First-principles data

LAK on r²SCAN geometries predicts that an O atom (bonded to 3 In and 1 Ga; to 2 In and 1 Ga without the defect; 3.87 Å from the defect) at interstitial H (charge +1; as a hydroxyl; nearest metals In at 2.5 Å, In at 2.6 Å, Ga at 2.6 Å, In at 3.0 Å and In at 3.3 Å) in amorphous indium gallium oxide with an atomic In:Ga ratio of 2:1 (remark: such values missed their lab check; a learned potential made the glass) has a nuclear quadrupole coupling constant C_Q of ¹⁷O of -3.15 MHz.

LAK on r²SCAN geometries predicts that an O atom (bonded to 2 Ga and 1 Zn; 3.65 Å from the defect) at interstitial H (charge -1; as H on metal; nearest metals Ga at 1.5 Å, Zn at 2.1 Å, Ga at 2.7 Å, Zn at 2.9 Å and Ga at 3.1 Å) in amorphous Ga-Zn oxide (Ga:Zn = 1:1) (remark: such values missed their lab check; a learned potential made the glass; usually not the lowest form at this charge) has a nuclear quadrupole coupling constant C_Q of ¹⁷O of 4.93 MHz.

LAK on r²SCAN geometries predicts that an O atom (bonded to 2 Ga and 1 Zn; 2.58 Å from the defect) at an O vacancy (charge +2; the missing O was bonded to 2 Ga and 1 Zn; nearest metals Ga at 1.8 Å, Zn at 2.4 Å, Ga at 2.5 Å, Ga at 3.2 Å and Ga at 3.5 Å) in amorphous gallium zinc oxide with an atomic Ga:Zn ratio of 5:1 (remark: such values missed their lab check; a learned potential made the glass) has a nuclear quadrupole coupling constant C_Q of ¹⁷O of 4.23 MHz.

DFT (r2SCAN) predicts that an O atom (bonded to 1 In and 2 Ga; 3.39 Å from the defect) at an O vacancy (charge +2; the missing O was bonded to 2 In and 2 Ga; nearest metals Ga at 1.7 Å, Ga at 2.2 Å, In at 2.5 Å, In at 2.9 Å and Ga at 3.1 Å) in amorphous indium gallium oxide with an atomic In:Ga ratio of 1:5 (remark: such values missed their lab check; a learned potential made the glass; includes a lasting rearrangement of the glass; the sign means little, as η is near 1) has a nuclear quadrupole coupling constant C_Q of ¹⁷O of 3.27 MHz and a quadrupolar asymmetry of 0.92.

DFT (r2SCAN) gives an O atom (bonded to 2 In and 2 Ga; 2.61 Å from the defect) at an O vacancy (charge 0; the missing O was bonded to 2 In, 1 Ga and 1 Zn; nearest metals In at 1.7 Å, Ga at 1.8 Å, Zn at 2.2 Å, In at 2.4 Å and In at 3.4 Å) in amorphous In-Ga-Zn oxide (In:Ga:Zn = 3:2:1) (remark: such values missed their lab check; a learned potential made the glass) a nuclear quadrupole coupling constant C_Q of ¹⁷O of -2.04 MHz and a quadrupolar asymmetry of 0.63.

LAK on r²SCAN geometries gives an O atom (bonded to 2 In and 1 Ga; 2.47 Å from the defect) at an O vacancy (charge +2; the missing O was bonded to 2 In and 1 Ga; nearest metals Ga at 2.2 Å, In at 2.5 Å, Ga at 2.5 Å, In at 2.9 Å and In at 3.5 Å) in amorphous indium gallium oxide with an atomic In:Ga ratio of 1:2 (remark: such values missed their lab check; a learned potential made the glass) a nuclear quadrupole coupling constant C_Q of ¹⁷O of 5.30 MHz.

DFT (r2SCAN) gives an O atom (bonded to 2 Ga and 2 Zn; 3.04 Å from the defect) at an O vacancy (charge 0; the missing O was bonded to 3 Ga; nearest metals Ga at 1.5 Å, Ga at 1.9 Å, Ga at 2.2 Å, Ga at 3.1 Å and Zn at 3.4 Å) in amorphous gallium zinc oxide with an atomic Ga:Zn ratio of 2:1 (remark: such values missed their lab check; a learned potential made the glass; includes a lasting rearrangement of the glass) a nuclear quadrupole coupling constant C_Q of ¹⁷O of 3.50 MHz and a quadrupolar asymmetry of 0.28.

r²SCAN with semicore states predicts that an O atom (bonded to 3 In and 1 Zn at 1.98 to 2.33 Å) in amorphous In-Ga-Zn oxide (In:Ga:Zn = 2:3:1) (defect-free, quenched sample 8) (remark: such values missed their lab check; a learned potential made the glass) has a nuclear quadrupole coupling constant C_Q of ¹⁷O of 3.07 MHz.